r2SCAN on HSE06 geometries predicts that a fluorine dopant on an oxygen site next to a missing tin atom in rutile tin dioxide (charge -2, spin 1/2, about C1 symmetry, nucleus: Sn with 6 O at 1.93 to 2.12 Å, 2.1 Å from the atom with the most spin) (remark: the isotropic part lacks core polarization) has an isotropic ¹¹⁹Sn hyperfine coupling a of 178 MHz and an axial ¹¹⁹Sn hyperfine coupling b (A∥ = a + 2b) of 6.11 MHz.